Calculated properties

Crystal & Space group & System & Functional & Remark & Result \\
\hline
amorphous oxide with a metal composition of In:Ga:Zn = 1:1:2 & - & Zn atom (bonded to 4 O; 3.94 Å from the defect) at interstitial H (charge -1; as a hydroxyl; nearest metals Zn at 2.5 Å, Zn at 2.5 Å, Zn at 2.7 Å, Ga at 2.8 Å and In at 3.1 Å) & DFT (r2SCAN) & such values missed their lab check; a learned potential made the glass; it may ionize in a larger cell; metals trap two of the electrons, and in HSE06 such forms are almost never as stable as charge +1; includes a lasting rearrangement of the glass & ⁶⁷Zn quadrupole coupling constant (C_Q) -19.7 MHz; electric field gradient asymmetry parameter 0.56 \\
MoP & P-6m2, #187 & Pt interstitial migration & PBEsol on r²SCAN geometries & not checked against measurements & migration energy in the (001) plane 1.81 eV; migration barrier in all three dimensions 1.96 eV; formation energy of the highest transition state for Pt migration, referenced to bulk Pt 7.39 eV \\
HfZrO4 & Pc & C on O's site next to Ga on Hf's site, polar orthorhombic phase, Hf and Zr in alternate (001) planes, charge +3, at a 3-fold site of O, C1 symmetry, local vibrational mode: the highest of 4 & DFT (r2SCAN) & its lab check passed, but had no case like this; the structure may be metastable in r2SCAN & Δω_harm (¹²C→¹³C at defect C) -33.6 cm^-1 \\
α-quartz SiO2 & P3_221, #154 & (S_O–Zr_Si) defect complex, net magnetization 0 μB (q = 0), 1 μB (q = -1) & DFT (r2SCAN) & from an extrapolated curve; such barriers missed their lab check, and real ones can be far lower & non-radiative electron-capture barrier by Marcus theory, starting from charge state 0 0.12 eV \\
5-layer MoSe2 slab with the stacking sequence AbA-BcB-AbA-CaC-AbA & - & bottom-up stacking notation, uppercase anions & rev-vdW-DF2 & not checked against measurements & electrostatic potential offset of layer 2 relative to layer 1 (averaged over each layer's atoms, layers labelled from the bottom) -40.8 mV; electrostatic potential offset of layer 3 relative to layer 2 (averaged over each layer's atoms, layers labelled from the bottom) 52.1 mV; electrostatic potential offset of layer 4 relative to layer 3 (averaged over each layer's atoms, layers labelled from the bottom) 52.8 mV; electrostatic potential offset of layer 5 relative to layer 4 (averaged over each layer's atoms, layers labelled from the bottom) -61.4 mV \\
wurtzite AlN & P63mc & B on Al's site next to Y on Al's site, charge -1, spin 1/2, about Cs symmetry, nucleus: Al with 4 N at 1.89 to 1.92 Å, 3.13 Å from the atom with the most spin, mean of 2 alike & DD-PBE0 on HSE06 geometries & the isotropic part lacks core polarization & isotropic component of the aluminum-27 hyperfine interaction 36.3 MHz; ²⁷Al dipolar hyperfine coupling b (A∥ = a_iso + 2b) 1.95 MHz \\
monoclinic HfO2 & - & (Ta_Hf–Y_Hf) defect complex, charge -1, spin 1/2, about C1 symmetry, nucleus: O with 1 Ta at 2.03 Å and 2 Hf at 2.07 to 2.12 Å, 2.03 Å from the atom with the most spin & DD-PBE0 on HSE06 geometries & - & isotropic part of the ¹⁷O hyperfine tensor 3.85 MHz; anisotropic part b of the ¹⁷O hyperfine interaction (A∥ = a_iso + 2b) -3.29 MHz; oxygen-17 quadrupole coupling constant (QCC) -1.65 MHz; N↑ − N↓ in the atom's Voronoi cell 0.036 electrons \\
hydroxylated anatase TiO2(001), with 4.7 terminal OH per nm² & - & Ti atom (in C6H18N3O3Ti; bonded to 3 N, and to O of the surface) of the adsorbed product of the step O-Ti(NMe2)3* + O3 → O-Ti(NMe2)2(NMeCH2-OOOH)* (earlier: Ti(NMe2)4 binds at O-H and loses NMe2 as HNMe2), coverage 0.78 per nm² & PBEsol ΔSCF on r²SCAN+rVV10 geometries & its lab check passed, but had no case like this; the real surface's full reconstruction is left out; the product may have lower forms; less sure for a transition metal in a compound & XPS chemical shift of Ti 2p3/2 from the substrate component -1.92 eV \\